crystal, space group, theory, result
Au₃InGa₂, "P2₁/m, no. 11", r2SCAN meta-GGA, interband ε_2 at 0.5 eV 124; interband ε_2 at 0.75 eV 69; interband ε_2 at 1 eV 45; interband ε_2 at 1.25 eV 31; interband ε_2 at 1.5 eV 24; interband ε_2 at 2 eV 20
CrMn₂Ru, "P4/mmm, no. 123", r2SCAN meta-GGA, interband ε_2 at 3 eV 24; interband ε_2 at 5 eV 11